formula & symmetry & case & method & remark & result \\
\hline
Ga$_2$TeSe & P6$_3$mc & nanosheet, thickness of 3 layers & r2SCAN+D3(BJ) & doubtful & conduction-band effective mass 0.16 m₀ \\
WMoN$_2$ & P3m1 & V$_{\mathrm{W}}^{0}$ (site 1 of 2), 32-atom supercell, referenced to the pure elements & PBEsol & - & E$_f$ 0.49 eV \\